parallel bilayer of SnS2 on GaS in AbbA AbC stacking, sites labeled bottom to top, uppercase for anions and lowercase for cations, strained to the same lattice parameter | rev-vdW-DF2 (remark: not checked against measurements; sensitive to the choice of valence shells) | total-energy difference E_tot − E_tot(AbbA BcA): 67.26 meV per unit cell | interlayer spacing d (between the facing atomic planes): 3.691 Å